First-principles data

[PBEsol] Ag2Au3 in P4/m, (121) surface: work function φ = 5.0 eV
[r2SCAN] (0001) intermetallic Cr5Ga surface in P-3m1, no. 164: work function φ = 4.3 eV
[r2SCAN] (110) intermetallic NbAu8 surface in I4/mmm, no. 139: work function φ = 5.0 eV
[r2SCAN+rVV10] (111) intermetallic Rb3Hg4Bi2 surface in C2/m, no. 12: work function φ = 3.1 eV
[r2SCAN] (102) intermetallic Fe8Pt surface in I4/mmm, no. 139: work function φ = 4.0 eV
[r2SCAN] (100) A15 Nb3Pt surface: work function φ = 4.1 eV
[r2SCAN] (010) intermetallic Sc2Au surface in Pnma, no. 62: work function φ = 3.6 eV
[r2SCAN] cobalt boride Co2B in I4/mcm, no. 140, (101) facet: work function φ = 4.4 eV
[r2SCAN] hafnium telluride Hf5Te4 in I4/m, no. 87, (120) facet: work function φ = 3.4 eV
[PBEsol] (11-20) intermetallic Ti3NbAl2 surface in P-3m1, no. 164: work function φ = 4.5 eV
[r2SCAN] zirconium titanium germanide ZrTi2Ge in Cmcm, no. 63, (010) facet: work function φ = 2.9 eV
[PBEsol] (10-11) intermetallic Fe3Sn2 surface in R-3m, no. 166: work function φ = 4.6 eV
[r2SCAN] (10-10) intermetallic Rh7Pt2 surface in P-31m, no. 162: work function φ = 4.8 eV
[r2SCAN] Mg6Ni in P-1, (-113) surface, no spin: work function φ = 3.9 eV
[r2SCAN] Th3Si2 in P4/mbm, (201) surface: work function φ = 3.3 eV
[r2SCAN] (101) intermetallic Hf5Co surface in Cmcm, no. 63, without spin polarization: work function φ = 3.8 eV
[r2SCAN+rVV10] copper telluride Cu2Te3 in C2/m, no. 12, (112) facet: work function φ = 5.0 eV
[r2SCAN] LiAu7Al2 in I4/mmm, (114) surface: work function φ = 4.7 eV
[r2SCAN] (121) intermetallic Fe4Pt surface in I4/m, no. 87: work function φ = 4.8 eV
[r2SCAN] calcium nickel boride Ca3Ni7B2 in R-3m, no. 166, (0001) facet, without spin polarization: work function φ = 2.6 eV
[r2SCAN] (10-13) intermetallic MnFeGa surface in P6_3/mmc, no. 194: work function φ = 4.2 eV
[r2SCAN] titanium zinc nitride Ti3ZnN in Cmcm, no. 63, (011) facet: work function φ = 3.8 eV
[r2SCAN] barium gadolinium palladium phosphide BaGdPd2P2 in P6_3/mmc, no. 194, (0001) facet: work function φ = 2.0 eV
[r2SCAN] Ti2NbZn in P4/mmm, (001) surface: work function φ = 4.1 eV